Calculations on aqueous-phase scission of the germanium–oxygen bond in GeCl(OH)2-OGeH3 (a molecular model for GeO2) by H3PO4 (3 further explicit waters, etchant at 1 mol/L, associative path) with r²SCAN-D4/SMD//B3LYP-D4 (remark: this method missed its lab check) yield a relative Gibbs energy of intermediate 1 (adduct, 25 °C, separated reactants = 0) of -5.4 kJ/mol.
Calculations on Zr-doped Σ9 (114)[1-10] symmetric tilt grain boundary of fcc Cu (one solute atom per 1.08 nm²) with r2SCAN meta-GGA (remark: only its sign was checked against measurements) yield a change in ideal work of separation per segregant atom, Rice-Wang thermodynamic model, segregant at its most favourable site on either fracture surface (negative if embrittling) of 0.24 eV and a work of separation with solute minus that without, per area (solute at the most stable site of either fracture surface) of 0.04 J m⁻².
With PBEsol at r²SCAN's lattice, we obtain for the La_Hf-C_O associate in monoclinic hafnium oxide (charge +3, at a 3-fold site of O, C1 symmetry, local vibrational mode: the 3rd highest of 3) (remark: its lab check passed, but had no case like this; may lie within the host's longitudinal optical band) an ω_harm of 828 cm^-1.
With RPBE ΔSCF on r²SCAN+rVV10 geometries, we obtain for an N atom (in C8H20N2Si; bonded to H, C and Si) of reacted SiH2(NHtBu)2 (split into C8H20N2Si (on O and Ru) and 2 × H (on Ru)) on Ru(0001) with one hcp-bound O atom per four top-layer Ru atoms (2×2 periodicity) (coverage 0.57 per nm²) (remark: not checked against measurements; other products may be lower) a core-level N 1s binding-energy shift (relative to N bonded to H, C and Si in gaseous SiH2(NHtBu)2, after adding the adsorbate-free surface's work function) of -0.79 eV.
Calculations on Ir(CH2CHCH2)(CO)3* → Ir(CH2CHCH)(CO)3* + H* on Ir(111) already carrying 5.6 × 10¹⁴ NH/cm² (1.61 nm² cell) with r²SCAN+rVV10//rev-vdW-DF2 (remark: the same calculation in rev-vdW-DF2 missed its lab check on clean surfaces' barriers; a bond is so stretched that an adsorbate may be little more than its pieces; a ligand is bound by another atom than usual; the layer rearranges into a higher form than its reference, and a lower one may exist; an adsorbed state may be short-lived; the layer has a lower arrangement that the search missed; the barrier may be far too high, as the path may not begin at the reactant's lowest pose; the search may have missed a lower arrangement of the layer) yield an activation energy (Ea) relative to the adsorbed reactant state of 0.76 eV.
Calculations on the etch step (*O)Si(OH)3 + H2O(g) → *OH + Si(OH)4(g) (H2O breaking the last Si-O back bond; once the site has reacted with 2 H2O) on NH2-terminated α-cristobalite SiO2(101) at 4.9 NH2 nm⁻² (1.63 nm² cell) with r²SCAN+rVV10 (remark: the surface is metastable, as it has a lower form) yield a theoretical pre-reaction bandgap of the thin slab with surface states of 5.40 eV, a theoretical Eg of the thin slab at the TS, surface states included of 5.46 eV and a theoretical thin-slab E_gap incl. surface states after reaction and desorption of any volatile product of 5.23 eV.
Calculations on Zn_Y in cubic yttrium oxide (space group Ia-3, no. 206) (on the Y site with 6 O neighbours at a mean 2.28 Å, net spin 3 μB at charge +2 and 2 μB at charge +1, in a metastable form at charge +1) with DD-r²SCAN (remark: the same atoms are lower as another defect; the spin is unsure; such values missed their lab check) yield a structural relaxation energy of the q = +2 state from the atomic positions of the q = +1 state of 1.32 eV, a Huang–Rhys factor in charge state +2, starting from the geometry of charge state +1 of 48, an effective vibrational energy ħΩ of the charge +2 state along the +2/+1 configuration coordinate of 23 meV, a structural relaxation energy of the q = +1 state from the atomic positions of the q = +2 state of 1.35 eV, a Huang–Rhys factor in charge state +1, starting from the geometry of charge state +2 of 48 and an effective vibrational energy ħΩ of the charge +1 state along the +2/+1 configuration coordinate of 24 meV.
Calculations on gaseous Co(CO)2(NO)(SMe2) (name: dicarbonyl(dimethyl sulfide)(nitrosyl)cobalt) with binary-encounter-Bethe (BEB) theory on Hartree-Fock orbitals with an ωB97M-V threshold (remark: not checked against measurements; its ionization threshold is unsure; Hartree-Fock's electronic state differs from DFT's, so it's rougher; spin-contaminated) yield a total cross section for ionization by electron impact at 50 eV of 16.4 Å², a total cross section for ionization by electron impact at 70 eV of 18.4 Å², a total cross section for ionization by electron impact at 100 eV of 18.9 Å², a total cross section for ionization by electron impact at 200 eV of 16.3 Å², a total cross section for ionization by electron impact at 500 eV of 10.3 Å² and a total cross section for ionization by electron impact at 1000 eV of 6.45 Å².
Calculations on the reaction OMe* → O* + CH3* (ligand's decomposition on a metal; following MeOH → OMe* + H) on Co(0001) surface, no adsorbates or surface termination groups (0.84 nm² cell) with RPBE//r²SCAN+rVV10 (remark: not checked against measurements) yield an activation energy barrier (Ea) of 1.44 eV and an Ea,rev of 1.55 eV.
With ωB97M-V//r²SCAN+rVV10, we obtain for SiHMe3 adsorbed on bare rutile TiO2(110) (coverage 0.87 per nm², intact) (remark: not checked against measurements; depends on the slab's thickness; at best metastable, as a reacted form is lower in r2SCAN+rVV10) an adsorption energy (negative if bound) of -0.98 eV.
With HSE06 hybrid DFT, we obtain for the V_N-Zn_Ga associate in GaN (gallium nitride) (net spin 0 μB at charge +2 and 1 μB at charge +1) (remark: one charge is never the lowest (negative U)) an ε(2+/+) − Ev of 0.98 eV and an Ec − ε(2+/+) of 2.23 eV.
Calculations on the encounter complex in the gas-phase protolytic reaction of Rh(CH3O)2Cl with CH3OH yielding Rh(CH3O)3 and HCl (singlet) with ωB97X-D3(BJ) yield a S − S(separated reactants) at 298 K and 1 bar of -165.7 J/(mol K) and a sum of Hirshfeld atomic charges Σq over the fragment from reactant 1 of -0.14 e.
Calculations on a Zn atom (bonded to 5 O; 3.69 Å from the defect) at an O vacancy (charge 0; the missing O was bonded to 1 Ga and 3 Zn; nearest metals Zn at 1.2 Å, Ga at 1.9 Å, Zn at 2.3 Å, Zn at 2.6 Å and Zn at 3.6 Å) in amorphous oxide with a metal composition of In:Ga:Zn = 2:1:2 with LAK on r²SCAN geometries (remark: such values missed their lab check; a learned potential made the glass) yield a nuclear quadrupole coupling constant C_Q of ⁶⁷Zn of 4.1 MHz.
With optB88-vdW//rev-vdW-DF2, we obtain for the dissociation of adsorbed SiH2I2 into adsorbed SiH2I and adsorbed I on the Si-terminated (011) surface of IrSi (b < a < c setting) precovered with 8.9 Cl per nm² (1.57 nm² cell) (remark: the same calculation in rev-vdW-DF2 missed its lab check on clean surfaces' barriers; any barrier to entering the layer is left out; DFT didn't follow the whole path) an energy of the activated complex relative to the reactant in the gas phase of 0.40 eV.
Calculations on the Ga_In-Al_In associate in c-indium oxide (charge +1, spin 1/2, on the In site with 6 O at a mean 2.18 Å and the In site with 6 O at a mean 2.19 Å, about C1 symmetry, nucleus: Al with 6 O at 1.91 to 2.05 Å, part of the defect, 1.96 Å from the atom with the most spin) with HSE06 hybrid DFT yield a quadrupole coupling constant CQ(²⁷Al) of 3.80 MHz, an EFG asymmetry parameter η of 0.85, a site spin magnetisation (Voronoi-cell integration) of -0.009 electrons, a spin-up minus spin-down s occupation in the atom's PAW sphere of -0.003 electrons, a PAW-sphere p spin population of the atom of -0.004 electrons and a d-orbital spin population in the atom's PAW sphere of -0.002 electrons.
Calculations on W replacing Sc at the coincidence heterointerface of Al3Sc(111) and the N-terminated (0001) face of WC-prototype TaN (one solute atom per 0.87 nm², matched at 1:4 surface cells, rotated by 0°, TaN strained by -1.6% and -1.6%) with r2SCAN meta-GGA (remark: not checked against measurements; an idealized interface, with no sites tried inside the TaN) yield a segregation energy at the most stable site, relative to a substitutional site in bulk Al3Sc (negative = favorable segregation) of -0.43 eV.